Relaxed structures from a DFT study of these cases:
- a 2-atom Sn cluster on bare RuO2(110)
- a single Sn adatom on bare RuO2(110)
- a 3-atom Sn cluster on bare RuO2(110)
- a 4-atom Sn cluster on bare RuO2(110)
- a 5-atom Sn cluster on bare RuO2(110)
- a 6-atom Sn cluster on bare RuO2(110)

They can include metastable forms and reference structures, such as a clean host or a free molecule. Learned potentials proposed many of the starting structures, and made any amorphous part.

A slab (O72Ru36Sn5, net moment 7.5 μB), relaxed in r2SCAN+rVV10 with the first 36 atoms held:
113
Lattice="11.253 0 0 -4.1649 10.4539 0 0 0 27.3" pbc="T T F"
O 0 0 2
O 8.684 1.742 2
O 6.114 3.484 2
O 3.544 5.227 2
O 0.975 6.969 2
O -1.595 8.711 2
O 2.367 0.725 3.229
Ru 4.342 0.871 3.229
Ru 9.968 0.871 3.229
O 6.316 1.017 3.229
O -0.202 2.467 3.229
Ru 1.772 2.613 3.229
Ru 7.399 2.613 3.229
O 3.747 2.759 3.229
O 8.481 4.21 3.229
Ru -0.797 4.356 3.229
Ru 4.829 4.356 3.229
O 1.177 4.502 3.229
O 5.912 5.952 3.229
Ru 2.259 6.098 3.229
Ru 7.886 6.098 3.229
O -1.393 6.244 3.229
O 3.342 7.694 3.229
Ru -0.31 7.84 3.229
Ru 5.316 7.84 3.229
O 7.291 7.986 3.229
O 0.772 9.437 3.229
Ru -2.88 9.582 3.229
Ru 2.747 9.582 3.229
O 4.721 9.728 3.229
O 0 0 4.457
O 8.684 1.742 4.457
O 6.114 3.484 4.457
O 3.544 5.227 4.457
O 0.975 6.969 4.457
O -1.595 8.711 4.457
O 4.332 0.868 5.099
O 1.763 2.618 5.106
O -0.8 4.37 5.115
O 7.896 6.094 5.117
O 5.322 7.821 5.104
O 2.744 9.575 5.098
Ru 3.047 1.741 6.323
Ru 0.478 3.503 6.348
Ru 4.038 8.691 6.318
Ru 1.46 10.452 6.32
Ru 11.241 0.005 6.422
O 1.963 0.148 6.395
O 6.712 1.59 6.362
Ru 8.691 1.736 6.388
O -0.595 1.897 6.371
O 4.138 3.333 6.37
Ru 6.115 3.481 6.387
O 8.091 3.627 6.382
O 1.573 5.083 6.399
Ru -2.078 5.223 6.368
Ru 3.552 5.221 6.423
O 5.526 5.366 6.382
O -1.003 6.824 6.397
Ru 0.973 6.967 6.422
Ru 6.606 6.963 6.354
O 2.951 7.107 6.397
O 7.679 8.569 6.401
Ru -1.6 8.712 6.421
O 0.376 8.857 6.39
O 5.112 10.296 6.351
O 2.752 9.588 7.54
O 4.338 0.871 7.556
O 1.765 2.614 7.563
O -0.798 4.365 7.618
O 7.889 6.097 7.622
O 5.334 7.842 7.558
O 8.709 1.713 8.291
O 6.098 3.457 8.307
O -1.613 8.722 8.348
O 11.186 0.037 8.383
O 3.575 5.203 8.369
O 0.959 6.958 8.363
Ru 4.312 0.867 9.414
Ru 1.785 2.608 9.419
Ru 2.728 9.583 9.393
O 6.275 0.982 9.532
Ru 7.367 2.515 9.477
Ru 7.875 6.153 9.525
O 3.289 7.72 9.546
Ru 5.267 7.951 9.482
O 2.356 0.733 9.592
O 3.749 2.741 9.63
Ru -0.747 4.339 9.555
Ru 4.846 4.295 9.595
O 1.238 4.487 9.595
O 5.909 5.974 9.636
Ru 2.28 6.096 9.598
Ru -0.301 7.902 9.583
O 7.251 8.016 9.607
O 0.773 9.462 9.559
Ru -2.934 9.613 9.617
Ru 9.954 0.923 9.696
O -0.166 2.493 9.658
O 8.477 4.199 9.651
O -1.4 6.277 9.728
O 4.668 9.783 9.69
O 11.216 0.035 10.78
O 6.258 3.435 10.877
O 3.655 5.307 10.928
O 0.967 6.934 10.885
O -1.626 8.763 10.883
O 8.619 1.85 10.959
Sn 5.139 6.522 11.684
Sn 8.161 3.712 11.8
Sn -0.486 5.833 11.855
Sn -1.886 8.229 12.85
Sn 7.437 6.04 13.38

A slab (O72Ru36Sn5, net moment 4.5 μB), relaxed in RPBE with the first 36 atoms held:
113
Lattice="11.253 0 0 -4.1649 10.4539 0 0 0 27.3" pbc="T T F"
O 0 0 2
O 8.684 1.742 2
O 6.114 3.484 2
O 3.544 5.227 2
O 0.975 6.969 2
O -1.595 8.711 2
O 2.367 0.725 3.229
Ru 4.342 0.871 3.229
Ru 9.968 0.871 3.229
O 6.316 1.017 3.229
O -0.202 2.467 3.229
Ru 1.772 2.613 3.229
Ru 7.399 2.613 3.229
O 3.747 2.759 3.229
O 8.481 4.21 3.229
Ru -0.797 4.356 3.229
Ru 4.829 4.356 3.229
O 1.177 4.502 3.229
O 5.912 5.952 3.229
Ru 2.259 6.098 3.229
Ru 7.886 6.098 3.229
O -1.393 6.244 3.229
O 3.342 7.694 3.229
Ru -0.31 7.84 3.229
Ru 5.316 7.84 3.229
O 7.291 7.986 3.229
O 0.772 9.437 3.229
Ru -2.88 9.582 3.229
Ru 2.747 9.582 3.229
O 4.721 9.728 3.229
O 0 0 4.457
O 8.684 1.742 4.457
O 6.114 3.484 4.457
O 3.544 5.227 4.457
O 0.975 6.969 4.457
O -1.595 8.711 4.457
O 4.333 0.869 5.144
O 5.319 7.818 5.148
O 2.74 9.57 5.142
O 1.771 2.628 5.152
O -0.792 4.374 5.161
O 7.896 6.095 5.162
O 6.721 1.593 6.413
Ru 3.051 1.744 6.392
Ru 8.701 1.733 6.411
O -0.589 1.892 6.41
O 4.152 3.34 6.444
Ru 0.48 3.505 6.419
O 8.096 3.624 6.428
Ru -2.072 5.226 6.434
O 5.526 5.356 6.445
Ru 6.603 6.962 6.419
Ru 4.038 8.69 6.384
O 5.119 10.297 6.404
Ru 1.458 10.452 6.384
Ru 11.243 0.006 6.473
O 1.959 0.146 6.456
Ru 6.128 3.474 6.457
O 1.579 5.089 6.465
Ru 3.555 5.221 6.479
O -1.001 6.833 6.469
Ru 0.971 6.97 6.485
O 2.948 7.102 6.46
O 7.682 8.576 6.46
Ru -1.603 8.717 6.48
O 0.369 8.853 6.452
O 4.34 0.874 7.648
O 2.747 9.583 7.628
O 1.765 2.616 7.657
O -0.798 4.354 7.717
O 7.883 6.09 7.692
O 5.332 7.847 7.653
O 8.718 1.737 8.338
O 6.13 3.45 8.431
O 11.191 0.057 8.477
O 3.584 5.214 8.463
O 0.958 6.967 8.468
O -1.629 8.742 8.458
Ru 2.725 9.592 9.522
Ru 4.325 0.875 9.555
O 6.277 0.983 9.649
Ru 7.45 2.496 9.634
Ru 1.782 2.618 9.555
Ru 7.885 6.146 9.629
Ru 5.275 7.94 9.636
O 2.37 0.747 9.744
O 3.75 2.755 9.722
Ru 4.875 4.307 9.714
Ru -0.743 4.367 9.736
O 1.244 4.497 9.734
Ru 2.291 6.101 9.72
O 3.297 7.724 9.684
Ru -0.327 7.888 9.729
O 7.258 8 9.734
O 0.77 9.46 9.698
Ru -2.95 9.627 9.749
Ru 9.9 0.966 9.816
O -0.165 2.516 9.805
O 8.497 4.213 9.81
O 5.916 5.974 9.755
O -1.411 6.286 9.764
O 4.654 9.778 9.79
O 11.19 0.056 10.869
O 6.273 3.39 11.006
O 0.984 6.932 11.036
O 3.654 5.3 11.084
O -1.652 8.762 11.06
O 8.592 1.799 11.216
Sn 5.099 6.569 11.93
Sn 8.16 3.722 12.057
Sn -0.406 5.792 12.126
Sn -1.82 8.26 13.097
Sn 7.425 6.057 13.736

A slab (O72Ru36Sn6, net moment 2.2 μB), relaxed in PBEsol with the first 36 atoms held:
114
Lattice="11.253 0 0 -4.1649 10.4539 0 0 0 27.3" pbc="T T F"
O 0 0 2
O 8.684 1.742 2
O 6.114 3.484 2
O 3.544 5.227 2
O 0.975 6.969 2
O -1.595 8.711 2
O 2.367 0.725 3.229
Ru 4.342 0.871 3.229
Ru 9.968 0.871 3.229
O 6.316 1.017 3.229
O -0.202 2.467 3.229
Ru 1.772 2.613 3.229
Ru 7.399 2.613 3.229
O 3.747 2.759 3.229
O 8.481 4.21 3.229
Ru -0.797 4.356 3.229
Ru 4.829 4.356 3.229
O 1.177 4.502 3.229
O 5.912 5.952 3.229
Ru 2.259 6.098 3.229
Ru 7.886 6.098 3.229
O -1.393 6.244 3.229
O 3.342 7.694 3.229
Ru -0.31 7.84 3.229
Ru 5.316 7.84 3.229
O 7.291 7.986 3.229
O 0.772 9.437 3.229
Ru -2.88 9.582 3.229
Ru 2.747 9.582 3.229
O 4.721 9.728 3.229
O 0 0 4.457
O 8.684 1.742 4.457
O 6.114 3.484 4.457
O 3.544 5.227 4.457
O 0.975 6.969 4.457
O -1.595 8.711 4.457
O 4.342 0.878 5.114
O 1.776 2.62 5.116
O -0.803 4.34 5.119
O 7.874 6.09 5.12
O 5.315 7.83 5.122
O 2.754 9.58 5.114
Ru 5.631 0.007 6.317
Ru 3.049 1.75 6.337
Ru 0.491 3.479 6.347
Ru 9.157 5.212 6.331
O -1.006 6.816 6.347
Ru 4.042 8.699 6.339
O 1.974 0.132 6.376
O 6.725 1.601 6.374
Ru 8.696 1.73 6.393
O -0.589 1.868 6.385
O 4.138 3.349 6.369
Ru 6.112 3.479 6.377
O 8.082 3.611 6.377
O 1.562 5.093 6.384
Ru 3.532 5.226 6.382
O 5.505 5.363 6.381
Ru 0.958 6.974 6.388
Ru 6.595 6.965 6.352
O 2.933 7.107 6.389
O 7.69 8.562 6.361
Ru -1.59 8.697 6.359
O 0.377 8.855 6.354
O 5.131 10.303 6.376
Ru -4.155 10.441 6.391
O 4.35 0.891 7.543
O -0.809 4.339 7.539
O 2.752 9.593 7.534
O 1.785 2.615 7.577
O 7.891 6.103 7.563
O 5.331 7.865 7.58
O 8.712 1.69 8.329
O 6.109 3.453 8.302
O 3.501 5.226 8.304
O 0.883 6.998 8.329
O -1.582 8.675 8.257
O -4.15 10.439 8.33
Ru 4.372 0.844 9.417
O 5.912 5.976 9.449
Ru 2.714 9.573 9.401
Ru 1.765 2.607 9.537
Ru 7.413 2.585 9.516
O 8.477 4.181 9.482
Ru -0.779 4.346 9.496
Ru 4.872 4.403 9.475
Ru 2.179 6.136 9.515
Ru 7.882 6.064 9.518
O 3.295 7.715 9.507
Ru -2.773 9.609 9.5
O 2.423 0.758 9.55
Ru 9.991 0.821 9.571
O 6.328 0.997 9.592
O -0.166 2.426 9.573
O 1.148 4.497 9.604
Ru 5.27 7.839 9.578
Ru -0.405 7.85 9.636
O 0.748 9.447 9.573
O 4.671 9.717 9.635
O 3.804 2.751 9.719
O -1.43 6.191 9.661
O 7.302 7.977 9.66
O 0.915 6.971 10.645
O 6.184 3.563 10.739
O 8.772 1.835 10.825
O 3.518 5.311 10.829
O -4.094 10.345 10.784
O -1.701 8.691 10.956
Sn 3.066 3.446 11.796
Sn 9.666 3.367 11.899
Sn 7.556 8.445 11.854
Sn 7.139 4.918 12.028
Sn 4.649 6.801 12.022
Sn 4.901 4.647 13.943

A slab (O72Ru36Sn6), relaxed in PBEsol with the first 36 atoms held:
114
Lattice="11.253 0 0 -4.1649 10.4539 0 0 0 27.3" pbc="T T F"
O 0 0 2
O 8.684 1.742 2
O 6.114 3.484 2
O 3.544 5.227 2
O 0.975 6.969 2
O -1.595 8.711 2
O 2.367 0.725 3.229
Ru 4.342 0.871 3.229
Ru 9.968 0.871 3.229
O 6.316 1.017 3.229
O -0.202 2.467 3.229
Ru 1.772 2.613 3.229
Ru 7.399 2.613 3.229
O 3.747 2.759 3.229
O 8.481 4.21 3.229
Ru -0.797 4.356 3.229
Ru 4.829 4.356 3.229
O 1.177 4.502 3.229
O 5.912 5.952 3.229
Ru 2.259 6.098 3.229
Ru 7.886 6.098 3.229
O -1.393 6.244 3.229
O 3.342 7.694 3.229
Ru -0.31 7.84 3.229
Ru 5.316 7.84 3.229
O 7.291 7.986 3.229
O 0.772 9.437 3.229
Ru -2.88 9.582 3.229
Ru 2.747 9.582 3.229
O 4.721 9.728 3.229
O 0 0 4.457
O 8.684 1.742 4.457
O 6.114 3.484 4.457
O 3.544 5.227 4.457
O 0.975 6.969 4.457
O -1.595 8.711 4.457
O 4.344 0.874 5.127
O 1.782 2.614 5.124
O -0.786 4.354 5.114
O 7.888 6.101 5.11
O 5.31 7.849 5.114
O 2.743 9.59 5.124
Ru 0.508 3.478 6.343
Ru -2.077 5.229 6.32
Ru 6.601 6.974 6.32
Ru 4.016 8.725 6.343
Ru 0.002 0.003 6.379
Ru 5.628 0.004 6.355
O 1.973 0.144 6.371
O 6.716 1.606 6.378
Ru 3.06 1.745 6.356
Ru 8.687 1.746 6.38
O -0.592 1.882 6.366
O 4.146 3.347 6.379
Ru 6.114 3.486 6.384
O 8.085 3.625 6.36
O 1.581 5.09 6.379
Ru 3.545 5.23 6.391
O 5.512 5.369 6.368
O -0.989 6.835 6.373
Ru 0.979 6.973 6.391
O 2.943 7.114 6.372
O 7.692 8.578 6.368
Ru -1.591 8.716 6.385
O 0.378 8.856 6.374
O 5.116 10.321 6.372
O -0.793 4.355 7.535
O 7.889 6.102 7.536
O 5.317 7.848 7.535
O 4.345 0.875 7.571
O 1.775 2.623 7.586
O 2.751 9.582 7.586
O 0 0.011 8.296
O 8.701 1.758 8.296
O 6.127 3.506 8.304
O 3.545 5.244 8.318
O 0.992 6.978 8.318
O -1.589 8.716 8.305
Ru -0.798 4.38 9.402
Ru 7.895 6.112 9.408
Ru 5.335 7.843 9.403
Ru 9.978 0.886 9.502
Ru 7.424 2.639 9.504
O 8.501 4.24 9.541
Ru 4.847 4.377 9.517
O 5.929 5.974 9.54
Ru 2.269 6.112 9.538
O -1.392 6.25 9.529
Ru -0.31 7.846 9.517
O 7.29 7.984 9.53
Ru -2.887 9.586 9.503
O 2.361 0.734 9.569
Ru 4.352 0.885 9.561
O 6.34 1.036 9.563
O -0.214 2.508 9.591
Ru 1.765 2.623 9.623
O 3.761 2.777 9.573
O 1.152 4.522 9.581
O 3.386 7.701 9.591
O 0.777 9.444 9.581
Ru 2.774 9.601 9.625
O 4.752 9.716 9.583
O 0.036 0.056 10.766
O 8.664 1.712 10.764
O 6.126 3.469 10.768
O 3.505 5.169 10.802
O 1.029 7.047 10.804
O -1.591 8.751 10.768
Sn 5.438 1.953 11.999
Sn 2.847 3.605 12.003
Sn 1.677 8.623 11.995
Sn -0.908 10.286 11.984
Sn 8.027 0.35 12.192
Sn 0.667 1.418 12.197

A slab (O72Ru36Sn6, net moment 3.6 μB), relaxed in PBEsol with the first 36 atoms held:
114
Lattice="11.253 0 0 -4.1649 10.4539 0 0 0 27.3" pbc="T T F"
O 0 0 2
O 8.684 1.742 2
O 6.114 3.484 2
O 3.544 5.227 2
O 0.975 6.969 2
O -1.595 8.711 2
O 2.367 0.725 3.229
Ru 4.342 0.871 3.229
Ru 9.968 0.871 3.229
O 6.316 1.017 3.229
O -0.202 2.467 3.229
Ru 1.772 2.613 3.229
Ru 7.399 2.613 3.229
O 3.747 2.759 3.229
O 8.481 4.21 3.229
Ru -0.797 4.356 3.229
Ru 4.829 4.356 3.229
O 1.177 4.502 3.229
O 5.912 5.952 3.229
Ru 2.259 6.098 3.229
Ru 7.886 6.098 3.229
O -1.393 6.244 3.229
O 3.342 7.694 3.229
Ru -0.31 7.84 3.229
Ru 5.316 7.84 3.229
O 7.291 7.986 3.229
O 0.772 9.437 3.229
Ru -2.88 9.582 3.229
Ru 2.747 9.582 3.229
O 4.721 9.728 3.229
O 0 0 4.457
O 8.684 1.742 4.457
O 6.114 3.484 4.457
O 3.544 5.227 4.457
O 0.975 6.969 4.457
O -1.595 8.711 4.457
O 4.342 0.878 5.113
O 1.774 2.62 5.114
O -0.804 4.338 5.118
O 7.872 6.088 5.119
O 5.314 7.829 5.121
O 2.754 9.58 5.114
Ru 5.632 0.007 6.315
Ru 3.048 1.748 6.334
Ru 0.489 3.478 6.344
Ru 9.155 5.211 6.328
O -1.007 6.813 6.342
Ru 6.593 6.963 6.35
Ru 4.041 8.699 6.337
O 0.376 8.853 6.347
O 1.975 0.131 6.373
O 6.724 1.6 6.372
Ru 8.695 1.729 6.401
O -0.59 1.865 6.386
O 4.136 3.349 6.367
Ru 6.111 3.479 6.383
O 8.081 3.609 6.38
O 1.559 5.093 6.381
Ru 3.53 5.226 6.388
O 5.502 5.362 6.385
Ru 0.955 6.973 6.393
O 2.932 7.106 6.388
O 7.689 8.56 6.359
Ru -1.591 8.694 6.357
O 5.133 10.302 6.374
Ru -4.153 10.439 6.397
O 4.349 0.889 7.539
O -0.812 4.334 7.537
O 2.751 9.591 7.53
O 1.783 2.613 7.571
O 7.888 6.102 7.56
O 5.331 7.863 7.577
O -1.585 8.669 8.248
O 8.709 1.681 8.335
O 6.105 3.449 8.304
O 3.492 5.222 8.308
O 0.871 6.996 8.328
O -4.149 10.424 8.335
Ru 4.363 0.839 9.414
O 5.906 5.97 9.449
Ru 2.712 9.567 9.398
O 2.417 0.755 9.54
Ru 1.76 2.6 9.531
Ru 7.407 2.577 9.516
O 8.468 4.173 9.474
Ru -0.79 4.345 9.488
Ru 4.864 4.397 9.476
Ru 2.164 6.135 9.513
Ru 7.876 6.053 9.515
O 3.286 7.707 9.497
Ru -2.763 9.595 9.504
Ru 9.994 0.811 9.568
O 6.322 0.989 9.587
O -0.17 2.425 9.567
O 1.139 4.492 9.595
Ru 5.26 7.829 9.576
Ru -0.422 7.857 9.64
O 0.745 9.447 9.568
O 4.667 9.711 9.633
O 3.8 2.746 9.706
O -1.438 6.187 9.665
O 7.297 7.966 9.675
O 0.895 6.968 10.637
O 6.177 3.555 10.739
O 8.77 1.823 10.819
O 3.503 5.306 10.825
O -4.081 10.341 10.781
O -1.705 8.689 10.978
Sn 3.056 3.448 11.793
Sn 9.663 3.343 11.894
Sn 7.542 8.437 11.854
Sn 7.137 4.898 12.024
Sn 4.636 6.787 12.017
Sn 4.891 4.645 13.941

A slab (O72Ru36Sn6, net moment 1.9 μB), relaxed in PBEsol with the first 36 atoms held:
114
Lattice="11.253 0 0 -4.1649 10.4539 0 0 0 27.3" pbc="T T F"
O 0 0 2
O 8.684 1.742 2
O 6.114 3.484 2
O 3.544 5.227 2
O 0.975 6.969 2
O -1.595 8.711 2
O 2.367 0.725 3.229
Ru 4.342 0.871 3.229
Ru 9.968 0.871 3.229
O 6.316 1.017 3.229
O -0.202 2.467 3.229
Ru 1.772 2.613 3.229
Ru 7.399 2.613 3.229
O 3.747 2.759 3.229
O 8.481 4.21 3.229
Ru -0.797 4.356 3.229
Ru 4.829 4.356 3.229
O 1.177 4.502 3.229
O 5.912 5.952 3.229
Ru 2.259 6.098 3.229
Ru 7.886 6.098 3.229
O -1.393 6.244 3.229
O 3.342 7.694 3.229
Ru -0.31 7.84 3.229
Ru 5.316 7.84 3.229
O 7.291 7.986 3.229
O 0.772 9.437 3.229
Ru -2.88 9.582 3.229
Ru 2.747 9.582 3.229
O 4.721 9.728 3.229
O 0 0 4.457
O 8.684 1.742 4.457
O 6.114 3.484 4.457
O 3.544 5.227 4.457
O 0.975 6.969 4.457
O -1.595 8.711 4.457
O 4.333 0.866 5.111
O 1.758 2.611 5.117
O -0.804 4.356 5.129
O 7.884 6.086 5.12
O 5.319 7.827 5.114
O 2.744 9.575 5.108
Ru 3.04 1.748 6.332
Ru 6.612 6.953 6.342
Ru 4.032 8.704 6.317
Ru 1.458 10.447 6.316
O 1.962 0.138 6.375
O 6.71 1.598 6.355
Ru 8.68 1.735 6.385
O -0.607 1.881 6.389
O 4.142 3.341 6.358
Ru 0.484 3.483 6.351
Ru 6.115 3.476 6.383
O 8.085 3.616 6.393
O 1.571 5.082 6.369
Ru 3.541 5.219 6.381
Ru 9.164 5.231 6.361
O 5.516 5.356 6.382
O -1.001 6.83 6.37
Ru 0.97 6.962 6.39
O 2.94 7.1 6.368
O 7.686 8.567 6.364
Ru -1.601 8.708 6.383
O 0.368 8.842 6.373
O 5.117 10.308 6.355
Ru 7.083 10.452 6.382
O 4.336 0.871 7.522
O 5.319 7.829 7.531
O 2.741 9.569 7.535
O 1.777 2.611 7.571
O -0.806 4.372 7.565
O 7.888 6.108 7.598
O 8.637 1.657 8.316
O 6.116 3.456 8.313
O 3.525 5.192 8.299
O 0.948 6.918 8.323
O -1.622 8.692 8.31
O 7.063 10.432 8.309
Ru 4.348 0.786 9.397
Ru 5.234 7.796 9.403
Ru 2.708 9.492 9.414
O 2.411 0.701 9.536
Ru 9.891 0.75 9.527
O 6.276 0.91 9.54
Ru 7.333 2.489 9.525
Ru -0.806 4.261 9.513
Ru 4.857 4.387 9.494
Ru 2.218 6.011 9.536
O 5.886 5.967 9.541
O 3.298 7.618 9.531
Ru -0.332 7.826 9.516
O 0.749 9.389 9.504
Ru -2.869 9.629 9.511
O -0.275 2.377 9.61
Ru 1.771 2.565 9.566
O 3.794 2.704 9.635
O 8.459 4.102 9.638
O 1.155 4.431 9.56
Ru 7.845 6.07 9.604
O -1.411 6.199 9.599
O 4.658 9.64 9.561
O 7.221 8.007 9.669
O 8.572 1.556 10.807
O 6.088 3.49 10.849
O 3.495 5.125 10.823
O 0.936 6.871 10.812
O -1.659 8.666 10.815
O 0.039 0.035 10.883
Sn 0.396 1.936 11.744
Sn -0.609 5.865 11.739
Sn 3.466 3.274 11.771
Sn 7.673 4.513 11.754
Sn 7.91 7.923 11.818
Sn 8.855 1.967 12.796

A slab (O72Ru36Sn6), relaxed in PBEsol with the first 36 atoms held:
114
Lattice="11.253 0 0 -4.1649 10.4539 0 0 0 27.3" pbc="T T F"
O 0 0 2
O 8.684 1.742 2
O 6.114 3.484 2
O 3.544 5.227 2
O 0.975 6.969 2
O -1.595 8.711 2
O 2.367 0.725 3.229
Ru 4.342 0.871 3.229
Ru 9.968 0.871 3.229
O 6.316 1.017 3.229
O -0.202 2.467 3.229
Ru 1.772 2.613 3.229
Ru 7.399 2.613 3.229
O 3.747 2.759 3.229
O 8.481 4.21 3.229
Ru -0.797 4.356 3.229
Ru 4.829 4.356 3.229
O 1.177 4.502 3.229
O 5.912 5.952 3.229
Ru 2.259 6.098 3.229
Ru 7.886 6.098 3.229
O -1.393 6.244 3.229
O 3.342 7.694 3.229
Ru -0.31 7.84 3.229
Ru 5.316 7.84 3.229
O 7.291 7.986 3.229
O 0.772 9.437 3.229
Ru -2.88 9.582 3.229
Ru 2.747 9.582 3.229
O 4.721 9.728 3.229
O 0 0 4.457
O 8.684 1.742 4.457
O 6.114 3.484 4.457
O 3.544 5.227 4.457
O 0.975 6.969 4.457
O -1.595 8.711 4.457
O 4.345 0.865 5.112
O 1.772 2.613 5.108
O -0.804 4.356 5.112
O 7.875 6.092 5.118
O 5.316 7.84 5.127
O 2.745 9.57 5.118
Ru 3.055 1.739 6.317
Ru 0.485 3.482 6.317
Ru 9.154 5.231 6.333
Ru 6.604 6.968 6.348
Ru 4.03 8.714 6.348
Ru 1.472 10.44 6.333
O 1.968 0.133 6.37
O 6.713 1.6 6.372
Ru 8.679 1.741 6.387
O -0.604 1.877 6.37
O 4.145 3.344 6.369
Ru 6.112 3.483 6.395
O 8.076 3.624 6.375
O 1.573 5.088 6.369
Ru 3.544 5.226 6.387
O 5.511 5.366 6.389
O -0.998 6.828 6.372
Ru 0.975 6.966 6.395
O 2.946 7.106 6.39
O 7.69 8.57 6.371
Ru -1.594 8.707 6.386
O 0.378 8.844 6.375
O 5.116 10.315 6.371
Ru 7.086 10.45 6.385
O 4.34 0.864 7.523
O 1.765 2.603 7.536
O -0.803 4.351 7.523
O 7.887 6.091 7.58
O 5.323 7.85 7.552
O 2.74 9.581 7.58
O 8.668 1.746 8.306
O 6.116 3.485 8.327
O 3.515 5.184 8.309
O 0.974 6.971 8.327
O -1.586 8.698 8.306
O 7.086 10.45 8.311
Ru 4.322 0.856 9.388
Ru 1.748 2.578 9.417
Ru -0.804 4.332 9.388
O 2.361 0.714 9.546
Ru 9.946 0.855 9.508
O -0.211 2.458 9.546
Ru 7.399 2.615 9.545
O 3.709 2.707 9.515
Ru 4.776 4.283 9.522
O 1.142 4.448 9.515
Ru 2.211 6.022 9.522
Ru -0.309 7.841 9.545
Ru 5.317 7.841 9.501
O 7.293 7.963 9.508
Ru -2.886 9.556 9.508
O 4.698 9.722 9.508
O 6.276 1.046 9.562
O 8.512 4.191 9.581
Ru 7.939 6.091 9.57
O -1.35 6.217 9.562
O 0.744 9.459 9.581
Ru 2.721 9.629 9.57
O 5.872 5.942 9.65
O 3.347 7.654 9.652
O 7.022 10.356 10.746
O 8.639 1.645 10.804
O 6.157 3.547 10.813
O 3.446 5.082 10.794
O 1.017 7.032 10.813
O -1.669 8.633 10.804
Sn 6.512 5.4 11.76
Sn 2.606 8.047 11.76
Sn 6.071 8.953 11.99
Sn 7.862 0.426 12.288
Sn -2.513 7.461 12.289
Sn 3.69 5.441 12.802

A slab (O72Ru36Sn6), relaxed in PBEsol with the first 36 atoms held:
114
Lattice="11.253 0 0 -4.1649 10.4539 0 0 0 27.3" pbc="T T F"
O 0 0 2
O 8.684 1.742 2
O 6.114 3.484 2
O 3.544 5.227 2
O 0.975 6.969 2
O -1.595 8.711 2
O 2.367 0.725 3.229
Ru 4.342 0.871 3.229
Ru 9.968 0.871 3.229
O 6.316 1.017 3.229
O -0.202 2.467 3.229
Ru 1.772 2.613 3.229
Ru 7.399 2.613 3.229
O 3.747 2.759 3.229
O 8.481 4.21 3.229
Ru -0.797 4.356 3.229
Ru 4.829 4.356 3.229
O 1.177 4.502 3.229
O 5.912 5.952 3.229
Ru 2.259 6.098 3.229
Ru 7.886 6.098 3.229
O -1.393 6.244 3.229
O 3.342 7.694 3.229
Ru -0.31 7.84 3.229
Ru 5.316 7.84 3.229
O 7.291 7.986 3.229
O 0.772 9.437 3.229
Ru -2.88 9.582 3.229
Ru 2.747 9.582 3.229
O 4.721 9.728 3.229
O 0 0 4.457
O 8.684 1.742 4.457
O 6.114 3.484 4.457
O 3.544 5.227 4.457
O 0.975 6.969 4.457
O -1.595 8.711 4.457
O 4.334 0.868 5.11
O 1.757 2.609 5.116
O -0.802 4.358 5.128
O 7.885 6.087 5.119
O 5.32 7.827 5.113
O 2.746 9.576 5.106
Ru 3.04 1.747 6.33
Ru 0.486 3.482 6.348
Ru 6.611 6.952 6.34
Ru 4.031 8.703 6.315
Ru 1.458 10.446 6.313
O 1.961 0.137 6.379
O 6.71 1.597 6.357
Ru 8.68 1.735 6.39
O -0.606 1.879 6.393
O 4.142 3.339 6.363
Ru 6.115 3.475 6.387
O 8.085 3.616 6.394
O 1.571 5.081 6.371
Ru 3.541 5.218 6.387
Ru 9.163 5.232 6.359
O 5.516 5.354 6.385
O -1.002 6.83 6.371
Ru 0.969 6.961 6.395
O 2.939 7.099 6.376
O 7.685 8.566 6.367
Ru -1.602 8.707 6.389
O 0.367 8.842 6.38
O 5.116 10.307 6.358
Ru 7.082 10.45 6.387
O 4.336 0.868 7.517
O 5.316 7.825 7.528
O 2.741 9.568 7.53
O 1.774 2.603 7.567
O -0.81 4.368 7.56
O 7.883 6.105 7.595
O 8.631 1.649 8.315
O 6.112 3.449 8.313
O 3.525 5.189 8.302
O 0.946 6.917 8.323
O -1.625 8.688 8.312
O 7.058 10.425 8.312
Ru 4.342 0.778 9.391
Ru 5.233 7.787 9.398
Ru 2.702 9.484 9.41
O 2.404 0.69 9.528
Ru 9.884 0.741 9.525
O 6.272 0.901 9.535
Ru 7.327 2.481 9.523
Ru -0.811 4.251 9.501
Ru 4.853 4.376 9.493
Ru 2.213 6.004 9.53
O 5.881 5.957 9.534
O 3.294 7.61 9.519
Ru -0.339 7.819 9.515
O 0.743 9.382 9.483
Ru -2.878 9.619 9.514
O -0.281 2.371 9.601
Ru 1.765 2.555 9.563
O 3.788 2.695 9.629
O 8.455 4.094 9.629
O 1.15 4.422 9.552
Ru 7.838 6.06 9.607
O -1.417 6.19 9.592
O 4.651 9.631 9.555
O 7.214 7.998 9.667
O 8.558 1.538 10.806
O 6.085 3.481 10.85
O 3.488 5.114 10.816
O 0.93 6.862 10.812
O -1.661 8.658 10.814
O 0.033 0.036 10.874
Sn 0.388 1.924 11.741
Sn -0.601 5.843 11.731
Sn 3.453 3.268 11.765
Sn 7.668 4.492 11.754
Sn 7.938 7.874 11.826
Sn 8.841 1.937 12.794
